Calculated properties

monoclinic copper platinum fluoride (CuPtF6) (space group Cc, no. 9) by r2SCAN+U => mean Bader basin volume (Cu) 8.7 Å³, mean Bader basin volume (Pt) 12.0 Å³, mean Bader basin volume (F) 12.5 Å³
BaGdAuTe3 (space group Cmcm) by HSE => computed band gap 1.15 eV